r²SCAN predicts that a neutral B interstitial in trigonal Ga2BAs3 (No. 156) (supercell size: 24 atoms) has a largest atomic shift in the host crystal of 0.736 angstrom.

PBEsol predicts that neutral C at an interstitial site in hexagonal La2Al3Si (No. 187) (supercell size: 24 atoms) has a largest atomic shift in the host crystal of 0.173 angstrom.

PBE gives a neutral O interstitial in 6H-perovskite LiBa3Ru2O9 (supercell size: 30 atoms) (remark: not the ground state; doubtful) a largest atomic shift in the host crystal of 0.592 angstrom.

PBE predicts that a neutral P-on-S antisite (site 3 of 4) in KCrP2S7 (C2) (33-atom cell) has a largest atomic shift in the host crystal of 0.223 angstrom.

r²SCAN gives neutral H at an interstitial site in AlN (aluminum nitride) (supercell size: 36 atoms) a largest atomic shift in the host crystal of 0.036 angstrom.

r²SCAN predicts that a neutral Se interstitial in sulvanite-type copper vanadium selenide (supercell size: 32 atoms) has a largest atomic shift in the host crystal of 1.082 angstrom.